First-principles data

We ran LC-ωPBE-D3(BJ)/SMD//B3LYP-D4 on the splitting of the Si–Cl bond in Si(SiH3)3–Cl (a cluster mimicking Si after halogen-based etching) by molecular water under aqueous conditions (pure water, 3 explicit water molecules added, via the associative pathway) (remark: this method missed its lab check) and found that its G(reactant complex) − G(separated reactants) at 25 °C is 21.1 kJ/mol, its ΔGIM relative to the sum of the isolated reactants (adduct intermediate, T = 25 °C) is 24.6 kJ/mol, its free-energy change from the separated reactants to the second transition state (Si–Cl bond scission accompanied by hydrogen transfer) at 25 °C is 26.0 kJ/mol and its G_rel of the product complex (25 °C, reference: infinitely separated reactants) is 11.2 kJ/mol.
We ran PBE0-D3(BJ)/SMD//B3LYP-D4 on the aqueous oxidation of the Si-Si bond of SiH2(OH)-Si(SiH3)(GeH3)2 (a cluster model of SiGe) by peracetic acid (extra explicit H2O: 3, etchant: 1 mol/L, reaction type: multistep oxidation) (remark: this method missed its lab check) and found that its G(reactant complex) − G(separated reactants) at 25 °C is 18.7 kJ/mol, its activation free energy ΔG‡ from the isolated reactants to TS1 at 25 °C (H transfer with formation of the Si-O bond) is 79.7 kJ/mol, its ΔGIM relative to the sum of the isolated reactants (adduct intermediate, T = 25 °C) is 67.0 kJ/mol, its relative Gibbs energy of TS2 at 25 °C (forming Si–O, breaking Si–Si and O–O, separated reactants = 0) is 70.3 kJ/mol and its G_rel of the product complex (25 °C, reference: infinitely separated reactants) is -468.9 kJ/mol.
When Si-N acid hydrolysis in SiH(NH2)2-NHSiH3 (cluster model of H-rich nitride or polysilazane, etchant: H3O⁺, solvent: water) (3 additional explicit H₂O, etchant at 1 mol L⁻¹, associative reaction path) is calculated with DLPNO-CCSD(T)/CBS//B3LYP-D4 plus ωB97M-V/SMD solvation (remark: this method missed its lab check), the G(reactant complex) − G(separated reactants) at 25 °C is -12.4 kJ/mol, the ΔG‡(TS1) vs. separated reactants (Si–O formation, 25 °C) is 1.6 kJ/mol, the G(first intermediate, adduct) − G(separated reactants) at 25 °C is -23.2 kJ/mol, the G(INT2, adduct) − G(separated reactants) at 25 °C is 8.2 kJ/mol, the ΔG(separated reactants → adduct IM3) at 25 °C is -71.3 kJ/mol and the ΔG‡ of TS4 measured from the separated reactants (Si–O bond-forming step, 25 °C) is -27.7 kJ/mol.
We ran LC-ωPBE-D3(BJ)/SMD//B3LYP-D4 on the aqueous cleavage of the Si-O bond of Si(CH=CH2)(OH)2-OSiH3 (a cluster model of a low-k film or a silane's monolayer) by H3PO4 (3 additional explicit H₂O, etchant at 1 mol L⁻¹, associative reaction path) (remark: this method missed its lab check) and found that its G(reactant complex) − G(separated reactants) at 25 °C is 20.5 kJ/mol, its ΔG‡(TS1) vs. separated reactants (Si–O formation, 25 °C) is 58.1 kJ/mol, its G(first intermediate, adduct) − G(separated reactants) at 25 °C is 53.6 kJ/mol, its Gibbs energy ΔG of transition state 2 (transfer of hydrogen) relative to the infinitely separated reactants at 25 °C is 80.7 kJ/mol, its G(INT2, adduct) − G(separated reactants) at 25 °C is 67.7 kJ/mol and its G_rel of the product complex (25 °C, reference: infinitely separated reactants) is 20.2 kJ/mol.
When the wet-etch step in which HF in water breaks the In-O bond of the In2O3 cluster model In(OH)F(H2O)-OIn(OH)2(H2O) (3 extra explicit H2O, [etchant] = 1 M, incoming ligand coordinates to the metal first) is calculated with LC-ωPBE-D3(BJ)/SMD//B3LYP-D4 (remark: this method missed its lab check; includes the metal's uptake of water; the metal may hold too few waters; forms with a further bridge, which can be much lower, were left out), the G(reactant complex) − G(separated reactants) at 25 °C is -60.2 kJ/mol, the ΔG‡(TS1) vs. separated reactants (In–F formation, 25 °C) is -37.1 kJ/mol, the relative Gibbs energy ΔG of the intermediate (bond uncleaved, incoming non-water group bound to the metal, 25 °C, separated reactants as zero) is -88.7 kJ/mol, the ΔG‡(TS2) with respect to the separated reactants for In–O bond scission at 25 °C is -46.9 kJ/mol and the G_rel of the product complex (25 °C, reference: infinitely separated reactants) is -54.2 kJ/mol.
When the aqueous cleavage of the Ge-H bond of Ge(GeH3)(OH)2-H (a cluster model of germanium) by F⁻ (3 further explicit waters, etchant at 1 mol/L, associative path) is calculated with PBE0-D3(BJ)/SMD//B3LYP-D4 (remark: this method missed its lab check), the G(reactant complex) − G(separated reactants) at 25 °C is 25.9 kJ/mol, the ΔG‡(TS1) vs. separated reactants (Ge–F formation, 25 °C) is 50.7 kJ/mol, the G(first intermediate, adduct) − G(separated reactants) at 25 °C is 47.0 kJ/mol, the ΔG‡(TS2) with respect to the separated reactants for Ge–H bond scission at 25 °C is 127.5 kJ/mol, the Gibbs free energy of the second intermediate (bond cleaved, new group on the central atom) relative to the separated reactants at 25 °C is 126.7 kJ/mol and the Gibbs energy ΔG of transition state 3 (involving 2 hydrogen transfers) at 25 °C referenced to the reactants at infinite separation is 137.0 kJ/mol.
We ran PBE0-D3(BJ)/SMD//B3LYP-D4 on P–F bond cleavage in [PH(O)2–F]⁻ via acid hydrolysis with aqueous H3O⁺ (3 additional explicit H₂O, etchant at 1 mol L⁻¹, associative reaction path) (remark: this method missed its lab check; probably too high, as the hydronium must stay beside the bond) and found that its G(reactant complex) − G(separated reactants) at 25 °C is -1.3 kJ/mol, its activation free energy ΔG‡ from the isolated reactants to TS1 at 25 °C (H transfer with formation of the P-O bond) is 83.7 kJ/mol, its G(first intermediate, adduct) − G(separated reactants) at 25 °C is 84.4 kJ/mol, its G(INT2, adduct) − G(separated reactants) at 25 °C is 52.8 kJ/mol, its Gibbs energy ΔG at 25 °C of the third TS referenced to the separated reactants (P–F bond rupture accompanied by 2 hydrogen transfers) is 70.1 kJ/mol and its G_rel of the product complex (25 °C, reference: infinitely separated reactants) is -13.1 kJ/mol.
We ran DLPNO-CCSD(T)/CBS//B3LYP-D4 plus ωB97M-V/SMD solvation on SiHF2–GeH3 + H2O (aqueous Si–Ge cleavage, SiGe cluster model) (pure water, 3 explicit water molecules added, via the associative pathway) (remark: this method missed its lab check) and found that its G(reactant complex) − G(separated reactants) at 25 °C is 25.8 kJ/mol, its Gibbs energy change at 25 °C on going from the separated reactants to transition state 1 (Si-O formation accompanied by 2 H transfers) is 63.9 kJ/mol, its ΔGIM relative to the sum of the isolated reactants (adduct intermediate, T = 25 °C) is 39.1 kJ/mol, its Gibbs energy change from the separated reactants to transition state 2 (Si–Ge bond scission accompanied by 2 hydrogen transfers) at 25 °C is 71.3 kJ/mol and its G_rel of the product complex (25 °C, reference: infinitely separated reactants) is -84.6 kJ/mol.
When the aqueous cleavage of the Si-O bond of Si(OSiH3)2F-OSiH3 (a cluster model of SiO2) by H3PO4 with H3O⁺ (3 further explicit waters, etchant at 1 mol/L, its parts already together, associative path) is calculated with PBE0-D3(BJ)/SMD//B3LYP-D4 (remark: this method missed its lab check), the G(reactant complex) − G(separated reactants) at 25 °C is 20.1 kJ/mol, the ΔG‡(TS1) vs. separated reactants (Si–O formation, 25 °C) is 57.6 kJ/mol, the G(first intermediate, adduct) − G(separated reactants) at 25 °C is 45.8 kJ/mol, the G(INT2, adduct) − G(separated reactants) at 25 °C is 57.6 kJ/mol, the ΔG(TS3, Si–O cleavage) vs. separated reactants at 25 °C is 61.5 kJ/mol and the G_rel of the product complex (25 °C, reference: infinitely separated reactants) is 30.2 kJ/mol.
We ran ωB97M-V/SMD//B3LYP-D4 on the aqueous cleavage of the Ga-N bond of Ga(OH)2(H2O)-NHGa(OH)2(H2O) (a cluster model of GaN) by oxalic acid (3 further explicit waters, etchant at 1 mol/L, a path on which the metal first binds the new group) (remark: this method missed its lab check; includes the metal's uptake of water; the metal may hold too few waters; forms with a further bridge, which can be much lower, were left out) and found that its G(reactant complex) − G(separated reactants) at 25 °C is -5.9 kJ/mol, its free-energy difference at 25 °C (first intermediate, with the bond intact and a non-water entering group attached to the metal, minus separated reactants) is -25.5 kJ/mol, its Gibbs free energy of TS2 (Ga–O bond formation) relative to the separated reactants at 25 °C is -14.9 kJ/mol, its G_rel of intermediate 2 after coordination of a new non-water ligand to the metal and before bond cleavage (25 °C, reference: separated reactants) is -63.2 kJ/mol and its G_rel of the product complex (25 °C, reference: infinitely separated reactants) is -91.3 kJ/mol.
When the rupture of the Si–O linkage in an anionic cluster model of borosilicate glass, SiF3-OB(OH)3⁻, by H3PO4 with water as solvent (3 additional explicit H₂O, etchant at 1 mol L⁻¹, associative reaction path) is calculated with PBE0-D3(BJ)/SMD//B3LYP-D4 (remark: this method missed its lab check), the G(reactant complex) − G(separated reactants) at 25 °C is -8.8 kJ/mol, the ΔG‡(TS1) vs. separated reactants (Si–O formation, 25 °C) is 13.1 kJ/mol, the G(first intermediate, adduct) − G(separated reactants) at 25 °C is 0.2 kJ/mol, the Gibbs energy ΔG of transition state 2 (transfer of hydrogen) relative to the infinitely separated reactants at 25 °C is 18.3 kJ/mol, the G(INT2, adduct) − G(separated reactants) at 25 °C is 8.3 kJ/mol and the Gibbs free energy of TS3 (Si-O bond formation) relative to the separated reactants at 25 °C is 20.7 kJ/mol.
We ran r²SCAN-D4/SMD//B3LYP-D4 on Si–Si bond cleavage in the SiGe cluster model SiH2(OH)-Si(SiH3)(GeH3)2 by OH⁻ in aqueous solution (direct mechanism with no adduct intermediate, 3 additional explicit waters, etchant concentration 1 mol/L) (remark: this method missed its lab check) and found that its G(reactant complex) − G(separated reactants) at 25 °C is -15.9 kJ/mol, its G(TS1) − G(separated reactants) for Si–O formation, Si–Si cleavage and H transfer at 25 °C is 51.7 kJ/mol, its free energy at 25 °C of the bond-cleaved intermediate with a new group on the centre, relative to the isolated reactants is -36.2 kJ/mol, its Gibbs energy ΔG of transition state 2 (transfer of hydrogen) relative to the infinitely separated reactants at 25 °C is -28.9 kJ/mol and its G_rel of the product complex (25 °C, reference: infinitely separated reactants) is -87.9 kJ/mol.
When the aqueous cleavage of the B-O bond of [B(OH)F2-OSiH3]⁻ (a cluster model of borosilicate glass) by F⁻ (3 further explicit waters, etchant at 1 mol/L, dissociative path) is calculated with LC-ωPBE-D3(BJ)/SMD//B3LYP-D4 (remark: this method missed its lab check; continuum solvation is poor at so high a charge), the G(reactant complex) − G(separated reactants) at 25 °C is 46.7 kJ/mol, the Gibbs free energy of the intermediate (bond cleaved, nothing in its place) relative to the separated reactants at 25 °C is 138.6 kJ/mol and the G_rel of the product complex (25 °C, reference: infinitely separated reactants) is 52.6 kJ/mol.
When the aqueous cleavage of the Si-O bond of SiF3-OSO2OH (a cluster model of SiO2 in sulfuric acid) by H3PO4 (3 additional explicit H₂O, etchant at 1 mol L⁻¹, associative reaction path) is calculated with ωB97M-V/C-PCM//B3LYP-D4 (remark: this method missed its lab check), the G(reactant complex) − G(separated reactants) at 25 °C is -31.5 kJ/mol, the ΔG‡(TS1) vs. separated reactants (Si–O formation, 25 °C) is -20.4 kJ/mol, the G(first intermediate, adduct) − G(separated reactants) at 25 °C is -46.7 kJ/mol, the Gibbs free energy of TS2 (Si–O bond formation) relative to the separated reactants at 25 °C is -21.6 kJ/mol, the G(INT2, adduct) − G(separated reactants) at 25 °C is -53.3 kJ/mol and the ΔG(TS3, Si–O cleavage + H transfer) vs. separated reactants at 25 °C is -14.0 kJ/mol.
We ran LC-ωPBE-D3(BJ)/SMD//B3LYP-D4 on Si–N bond cleavage by HF together with H3O⁺ in the silicon nitride cluster model Si(OH)3-NHSiH3 in aqueous solution (microsolvated by 3 additional H2O, c(preassociated etchant) = 1 mol/L, associative path) (remark: this method missed its lab check) and found that its G(reactant complex) − G(separated reactants) at 25 °C is 14.7 kJ/mol, its activation free energy ΔG‡ from the isolated reactants to TS1 at 25 °C (H transfer with formation of the Si-F bond) is 32.5 kJ/mol, its ΔGIM relative to the sum of the isolated reactants (adduct intermediate, T = 25 °C) is -14.9 kJ/mol, its ΔG‡(TS2) with respect to the separated reactants for Si–N bond scission at 25 °C is 2.4 kJ/mol and its G_rel of the product complex (25 °C, reference: infinitely separated reactants) is -56.1 kJ/mol.
We ran PBE0-D3(BJ)/SMD//B3LYP-D4 on the aqueous cleavage of the Si-Si bond of SiF3-SiH3 (a cluster model of silicon) by HF (3 further explicit waters, etchant at 1 mol/L, associative path) (remark: this method missed its lab check) and found that its G(reactant complex) − G(separated reactants) at 25 °C is 28.3 kJ/mol, its Gibbs energy change at 25 °C on going from the separated reactants to transition state 1 (Si-F formation accompanied by 2 H transfers) is 31.9 kJ/mol, its ΔGIM relative to the sum of the isolated reactants (adduct intermediate, T = 25 °C) is 12.0 kJ/mol, its Gibbs energy of the second transition state relative to the separated reactants (Si-O forms, Si-Si breaks and H transfer, 25 °C) is 106.4 kJ/mol and its G_rel of the product complex (25 °C, reference: infinitely separated reactants) is -83.5 kJ/mol.
We ran PBE0-D3(BJ)/SMD//B3LYP-D4 on the wet-etch step in which HCl in water breaks the Si-O bond of the SiO2 cluster model Si(OH)2F-OSiH3 (1 M pre-complexed etchant, +3 explicit H2O, direct reaction, no adduct formed) (remark: this method missed its lab check) and found that its G(reactant complex) − G(separated reactants) at 25 °C is 7.5 kJ/mol, its G(TS) − G(separated reactants) for Si–Cl bond making, Si–O bond breaking and 2 H transfers at 25 °C is 91.3 kJ/mol and its G_rel of the product complex (25 °C, reference: infinitely separated reactants) is 55.9 kJ/mol.
When the aqueous cleavage of the Si-Ge bond of Si(OSiH3)2(GeH3)-GeH3 (a cluster model of SiGe under its native oxide) by HF (3 further explicit waters, etchant at 1 mol/L, associative path) is calculated with LC-ωPBE-D3(BJ)/SMD//B3LYP-D4 (remark: this method missed its lab check), the G(reactant complex) − G(separated reactants) at 25 °C is 30.8 kJ/mol, the Gibbs energy change at 25 °C on going from the separated reactants to transition state 1 (Si-F formation accompanied by 2 H transfers) is 50.9 kJ/mol, the G(first intermediate, adduct) − G(separated reactants) at 25 °C is 47.8 kJ/mol, the ΔG‡(TS2) with respect to the separated reactants for Si–Ge bond scission at 25 °C is 76.6 kJ/mol, the Gibbs free energy of the second intermediate (bond cleaved, new group on the central atom) relative to the separated reactants at 25 °C is 48.3 kJ/mol and the G_rel of the product complex (25 °C, reference: infinitely separated reactants) is -77.9 kJ/mol.
We ran r²SCAN-D4/SMD//B3LYP-D4 on the aqueous oxidation of the Si-Sb bond of SiH2(OH)-SbH2 (a cluster model of antimony-doped silicon) by HO2⁻ (extra explicit H2O: 3, etchant: 1 mol/L, reaction type: multistep oxidation) (remark: this method missed its lab check) and found that its G(reactant complex) − G(separated reactants) at 25 °C is -15.2 kJ/mol, its ΔG‡(TS1) vs. separated reactants (Si–O formation, 25 °C) is 21.5 kJ/mol, its ΔGIM relative to the sum of the isolated reactants (adduct intermediate, T = 25 °C) is -11.7 kJ/mol, its relative free energy ΔG of transition state 2 (Sb–O formation with rupture of Si–Sb and O–O) at 25 °C with the separated reactants taken as zero is -11.8 kJ/mol and its G_rel of the product complex (25 °C, reference: infinitely separated reactants) is -416.0 kJ/mol.
We ran ωB97M-V/SMD//B3LYP-D4 on the aqueous etch step in which H2O, aided by the F⁻ ion, breaks the Si-O bond of the SiO2 model cluster Si(OSiH3)(OH)2-OSiH3 (3 additional explicit H₂O, etchant at 1 mol L⁻¹, associative reaction path) (remark: this method missed its lab check) and found that its G(reactant complex) − G(separated reactants) at 25 °C is 11.8 kJ/mol, its ΔG‡(TS1) vs. separated reactants (Si–O formation, 25 °C) is 58.3 kJ/mol, its G(first intermediate, adduct) − G(separated reactants) at 25 °C is 54.7 kJ/mol, its Gibbs energy ΔG of transition state 2 (transfer of hydrogen) relative to the infinitely separated reactants at 25 °C is 60.2 kJ/mol, its G(INT2, adduct) − G(separated reactants) at 25 °C is 54.0 kJ/mol and its Gibbs free energy of TS3 (H transfer) relative to the separated reactants at 25 °C is 67.9 kJ/mol.
We ran ωB97M-V/SMD//B3LYP-D4 on the aqueous cleavage of the Ge-Ge bond of GeH2(OH)-GeH3 (a cluster model of germanium) by F⁻ (3 further explicit waters, etchant at 1 mol/L, associative path) (remark: this method missed its lab check) and found that its G(reactant complex) − G(separated reactants) at 25 °C is 30.1 kJ/mol, its G(first intermediate, adduct) − G(separated reactants) at 25 °C is 48.0 kJ/mol, its relative Gibbs energy of TS2 (Ge-Ge cleavage, 25 °C, separated reactants = 0) is 112.5 kJ/mol, its Gibbs free energy of the second intermediate (bond cleaved, new group on the central atom) relative to the separated reactants at 25 °C is 107.3 kJ/mol, its free energy of the third intermediate, with the bond cleaved and a new group attached to the centre, with respect to the isolated reactants at 25 °C is 110.8 kJ/mol and its relative Gibbs energy of TS4 (hydrogen transfer, 25 °C, separated reactants taken as zero) is 126.7 kJ/mol.
When the aqueous oxidation of the Si-Si bond of Si(OSiH3)(SiH3)2-SiH3 (a cluster model of silicon under its native oxide) by H2O2 (3 further explicit waters, etchant at 1 mol/L, multistep oxidation) is calculated with LC-ωPBE-D3(BJ)/SMD//B3LYP-D4 (remark: this method missed its lab check), the G(reactant complex) − G(separated reactants) at 25 °C is 29.9 kJ/mol, the ΔGIM relative to the sum of the isolated reactants (adduct intermediate, T = 25 °C) is 87.8 kJ/mol, the Gibbs energy at 25 °C of the second activated complex (formation of Si–O, scission of Si–Si and O–O, transfer of hydrogen) taking the separated reactants as zero is 128.0 kJ/mol and the G_rel of the product complex (25 °C, reference: infinitely separated reactants) is -479.3 kJ/mol.
We ran ωB97M-V/C-PCM//B3LYP-D4 on the aqueous oxidation of the Ge-Ge bond of GeH2(GeH3)-GeH3 (a cluster model of germanium) by H2O2 with NH3 (3 further explicit waters, etchant at 1 mol/L, its parts already together, one-step oxidation) (remark: this method missed its lab check) and found that its G(reactant complex) − G(separated reactants) at 25 °C is 43.9 kJ/mol and its G_rel of the product complex (25 °C, reference: infinitely separated reactants) is -299.1 kJ/mol.
When Si-O scission by H3PO4 (aqueous, HSQ cluster model SiH(OSiH3)2-OSiH3) (3 additional explicit H₂O, etchant at 1 mol L⁻¹, associative reaction path) is calculated with LC-ωPBE-D3(BJ)/SMD//B3LYP-D4 (remark: this method missed its lab check), the G(reactant complex) − G(separated reactants) at 25 °C is 32.5 kJ/mol, the ΔG‡(TS1) vs. separated reactants (Si–O formation, 25 °C) is 77.6 kJ/mol, the ΔGIM relative to the sum of the isolated reactants (adduct intermediate, T = 25 °C) is 71.4 kJ/mol and the G_rel of the product complex (25 °C, reference: infinitely separated reactants) is 22.8 kJ/mol.
When SiGe oxide etching by HF2⁻(aq) (cluster SiF3-OGe(OH)3, Si-O bond broken) (3 additional explicit H₂O, etchant at 1 mol L⁻¹, associative reaction path) is calculated with r²SCAN-D4/SMD//B3LYP-D4 (remark: this method missed its lab check), the G(reactant complex) − G(separated reactants) at 25 °C is -3.7 kJ/mol, the G(first intermediate, adduct) − G(separated reactants) at 25 °C is -41.8 kJ/mol, the G_rel of TS2 (Si–F forming, 4 × H transfer, 25 °C, zero at isolated reactants) is -15.6 kJ/mol, the G(INT2, adduct) − G(separated reactants) at 25 °C is -56.1 kJ/mol, the ΔG(TS3, Si–O cleavage) vs. separated reactants at 25 °C is -35.0 kJ/mol and the G_rel of the product complex (25 °C, reference: infinitely separated reactants) is -60.0 kJ/mol.
When Si–Si bond rupture in aqueous medium with HF as the etching species (silicon represented by the cluster Si(OH)3–SiH3) (3 additional explicit H₂O, etchant at 1 mol L⁻¹, associative reaction path) is calculated with r²SCAN-D4/SMD//B3LYP-D4 (remark: this method missed its lab check), the G(reactant complex) − G(separated reactants) at 25 °C is 11.4 kJ/mol, the Gibbs energy change at 25 °C on going from the separated reactants to transition state 1 (Si-F formation accompanied by 2 H transfers) is 43.9 kJ/mol, the ΔGIM relative to the sum of the isolated reactants (adduct intermediate, T = 25 °C) is 29.1 kJ/mol, the Gibbs free energy of TS2 (Si–Si cleavage with 3 H transfers) relative to the separated reactants at 25 °C is 67.6 kJ/mol and the G_rel of the product complex (25 °C, reference: infinitely separated reactants) is -114.8 kJ/mol.
We ran PBE0-D3(BJ)/SMD//B3LYP-D4 on the cleavage of the Si–N bond of the silicon nitride cluster model Si(NH2)3-NHSiH3 by H2SO4 in aqueous solution (microsolvated by 3 additional H2O, c(preassociated etchant) = 1 mol/L, associative path) (remark: this method missed its lab check) and found that its G(reactant complex) − G(separated reactants) at 25 °C is -49.0 kJ/mol, its ΔG‡(TS1) vs. separated reactants (Si–O formation, 25 °C) is -38.0 kJ/mol, its G(first intermediate, adduct) − G(separated reactants) at 25 °C is -54.7 kJ/mol, its G(INT2, adduct) − G(separated reactants) at 25 °C is -100.6 kJ/mol, its Gibbs free energy of TS3 (H transfer) relative to the separated reactants at 25 °C is -101.6 kJ/mol and its ΔG(separated reactants → adduct IM3) at 25 °C is -106.0 kJ/mol.
We ran r²SCAN-D4/SMD//B3LYP-D4 on the aqueous cleavage of the In-O bond of In(OH)2(H2O)-OIn(OH)2(H2O) (a cluster model of In2O3) by H3PO4 (3 further explicit waters, etchant at 1 mol/L, a path on which the metal first binds the new group) (remark: this method missed its lab check; includes the metal's uptake of water; the metal may hold too few waters; forms with a further bridge, which can be much lower, were left out) and found that its G(reactant complex) − G(separated reactants) at 25 °C is -93.2 kJ/mol, its ΔG‡(TS1) vs. separated reactants (In–O formation, 25 °C) is -71.7 kJ/mol, its free-energy difference at 25 °C (first intermediate, with the bond intact and a non-water entering group attached to the metal, minus separated reactants) is -87.1 kJ/mol, its G_rel of intermediate 2 after coordination of a new non-water ligand to the metal and before bond cleavage (25 °C, reference: separated reactants) is -106.7 kJ/mol, its Gibbs free energy of TS3 (In-O bond formation) relative to the separated reactants at 25 °C is -93.0 kJ/mol and its G_rel of intermediate 3 (bond intact, new non-H2O ligand on metal, zero at separated reactants, 25 °C) is -115.8 kJ/mol.
When the aqueous cleavage of the B-O bond of B(OH)2-OB(OH)2 (a cluster model of B2O3) by OH⁻ (3 further explicit waters, etchant at 1 mol/L, associative path) is calculated with ωB97M-V/SMD//B3LYP-D4 (remark: this method missed its lab check), the G(reactant complex) − G(separated reactants) at 25 °C is -13.4 kJ/mol, the activation free energy ΔG‡ from the isolated reactants to TS1 at 25 °C (H transfer with formation of the B-O bond) is 24.2 kJ/mol, the ΔGIM relative to the sum of the isolated reactants (adduct intermediate, T = 25 °C) is -25.8 kJ/mol, the ΔG‡(TS2) with respect to the separated reactants for B–O bond scission at 25 °C is 17.7 kJ/mol and the G_rel of the product complex (25 °C, reference: infinitely separated reactants) is -22.5 kJ/mol.
When the Ge-O bond-breaking step for Ge (cluster model GeH2(GeH3)-OH) reacting with HF in water (3 additional explicit H₂O, etchant at 1 mol L⁻¹, associative reaction path) is calculated with ωB97M-V/SMD//B3LYP-D4 (remark: this method missed its lab check), the G(reactant complex) − G(separated reactants) at 25 °C is 16.7 kJ/mol, the Gibbs energy change at 25 °C on going from the separated reactants to transition state 1 (Ge-F formation accompanied by 4 H transfers) is 65.6 kJ/mol, the ΔGIM relative to the sum of the isolated reactants (adduct intermediate, T = 25 °C) is 6.4 kJ/mol and the G_rel of the product complex (25 °C, reference: infinitely separated reactants) is 5.4 kJ/mol.
We ran PBE0-D3(BJ)/SMD//B3LYP-D4 on Si–N bond cleavage in Si(OH)3-NHSiF3 (silicon nitride cluster model) via acid hydrolysis with aqueous H3O⁺ (3 additional explicit H₂O, etchant at 1 mol L⁻¹, associative reaction path) (remark: this method missed its lab check; probably too high, as the hydronium must stay beside the bond) and found that its G(reactant complex) − G(separated reactants) at 25 °C is 25.7 kJ/mol, its ΔG‡(TS1) vs. separated reactants (Si–O formation, 25 °C) is 82.1 kJ/mol, its ΔGIM relative to the sum of the isolated reactants (adduct intermediate, T = 25 °C) is 57.7 kJ/mol, its free-energy change from the separated reactants to the second transition state (Si–N bond scission accompanied by hydrogen transfer) at 25 °C is 53.7 kJ/mol and its G_rel of the product complex (25 °C, reference: infinitely separated reactants) is 11.9 kJ/mol.
When wet-chemical Si-H bond oxidation by aqueous PAA (peracetic acid) in a SiH2(SiH3)-H cluster representing silicon (extra explicit H2O: 3, etchant: 1 mol/L, reaction type: multistep oxidation) is calculated with LC-ωPBE-D3(BJ)/SMD//B3LYP-D4 (remark: this method missed its lab check), the G(reactant complex) − G(separated reactants) at 25 °C is 23.4 kJ/mol, the ΔG‡(TS1) vs. separated reactants (Si–O formation, 25 °C) is 122.3 kJ/mol, the ΔGIM relative to the sum of the isolated reactants (adduct intermediate, T = 25 °C) is 104.2 kJ/mol, the second transition-state free energy at 25 °C for oxygen–hydrogen bond formation with hydrogen transfer and cleavage of the Si–H and O–O bonds, referenced to infinitely separated reactants is 161.3 kJ/mol and the G_rel of the product complex (25 °C, reference: infinitely separated reactants) is -393.6 kJ/mol.